Calculated properties

LDA predicts that the RhPd2Cu5 (1 0 0) surface (I4/mmm) (film 7.6 angstroms in thickness) has a work function of 5.20 eV.
r²SCAN predicts that the CaAg2In (1 1 0) surface (Fm-3m) (film 9.8 angstroms in thickness) (remark: doubtful) has a work function of 3.19 eV.
PBEsol gives the (001) surface of ScAg2Zn (Cmcm) (9.2 Å film) a work function of 4.25 eV.
vdW-DF2 gives a (11-20) surface slab of LaRhGe (around 8 Å in thickness, indices relative to the ordered structure's axes, outermost Ge exchanged for Pb) a work function of 4.26 eV.